DFT results

Crystal; System; Theory; Remark; Result
otherwise H-covered Ge(110); band of the Ge-H stretch of GeH bonded to three Ge (one mode per cell) at the reacting site before the step SiH2Cl2(g) → SiHCl2* + H* (at two bonded surface atoms (bare Ge and bare Ge)), 1.4 nm² cell; rev-vdW-DF2; not checked against measurements; infrared intensity I⊥ (per cell, field perpendicular to the surface plane) 14 km/mol
H/Si(001)-(2×1) (fully covered apart from the reacting sites); "band of the Si-H stretch of SiH2 bonded to two Si (the higher in wavenumber of 2 such; one mode per cell) at the reacting site before the step Cl* + H* → HCl(g) (with one atom from each of two neighbouring top atoms that aren't dimerised (SiH-Cl and SiH-H); each site atom also has an outer H), 2.4 nm² cell"; DFT (PBEsol); not checked against measurements; infrared intensity I⊥ (per cell, field perpendicular to the surface plane) 2.2 km/mol
a-SiO₂ (4.1 OH/nm²); "band of the Si-O stretch of OH bonded to Si (mixed with the motion of the slab's own bonds; the higher in wavenumber of 2 such; one mode per cell) at the reacting site before the step O-H* + SiH2I2 → O-SiH2I* + HI, 1.5 nm² cell"; r²SCAN+rVV10; "not checked against measurements; one small patch, and a learned potential made the glass"; infrared intensity I⊥ (per cell, field perpendicular to the surface plane) 59 km/mol
hydroxylated monoclinic HfO₂(1̄11) with terminal and bridging OH densities of 2.3 and 2.3 nm⁻² respectively; "band of the bend of OH bonded to two Hf (the 2nd highest in wavenumber of 5 such; one mode per cell) at the reacting site after the step O-HfCl3* + H2O → O-HfCl2(OH)* + HCl (earlier: HfCl4 binds at O-H and loses Cl as HCl), 1.3 nm² cell"; DFT (PBEsol); "not checked against measurements; the product may have lower forms; rough, from few k-points"; per-cell infrared absorption intensity summed over x and y in the surface plane 270 km/mol
AlN(10-10), with one NH2 on each top Al and one H on each top N; "band of the rock of NH2 bonded to Al (mixed with the Al-N stretch of NH2 bonded to Al; 4 modes per cell) at the reacting site before the step N-H* + Hf(NMe2)4 → N-Hf(NMe2)3* + HNMe2, 0.9 nm² cell"; r²SCAN+rVV10; "not checked against measurements; less sure, as it couples to atoms that were held"; infrared intensity I⊥ (per cell, field perpendicular to the surface plane) 38 km/mol
hydroxylated α-Al2O3(0001), with 15.3 bridging OH per nm²; "band of the bend of OH bonded to two Al and Mo (mixed with the bend of OH bonded to two Al; the highest in wavenumber of 4 such; one mode per cell) at the reacting site after the step O-H* + MoOCl4 → O-MoOCl3* + HCl, 1.4 nm² cell"; DFT (PBEsol); "not checked against measurements; the product may have lower forms"; infrared intensity I⊥ (per cell, field perpendicular to the surface plane) 14 km/mol
pristine Ru(0001) slab; "band of the in-plane vibration of H bonded to three Ru (the higher in wavenumber of 2 such; one mode per cell) at the reacting site before the step NMe2* + H* → HNMe2 (earlier: HNMe2 dissociates at a bond to H), 1.0 nm² cell"; DFT (PBEsol); not checked against measurements; infrared intensity I⊥ (per cell, field perpendicular to the surface plane) 0.1 km/mol
clean Si0.25Ge0.75(001)-2×1; "band of the Si-Si stretch of SiH bonded to two Cl and Si (mixed with the motion of the slab's own bonds; symmetric Si-Cl stretch of Cl bonded to Si; one mode per cell) at the reacting site after the step SiH2Cl2(g) → SiHCl2* + H* (at the two atoms of one dimer (bare Si and bare Si)), 2.5 nm² cell"; DFT (PBEsol); "not checked against measurements; the product may have lower forms; rough, from few k-points"; per-cell infrared absorption intensity summed over x and y in the surface plane 4.0 km/mol
β-Si3N4(0001) with 6.0 NH2 and 6.0 NH per nm²; band of the antisymmetric Si-N stretch of NH bonded to two Si (one mode per cell) at the reacting site after the step N-H* + Si(nPr)Cl3 → N-Si(nPr)Cl2* + HCl, 1.5 nm² cell; rev-vdW-DF2; "not checked against measurements; the product may have lower forms"; infrared intensity I⊥ (per cell, field perpendicular to the surface plane) 94 km/mol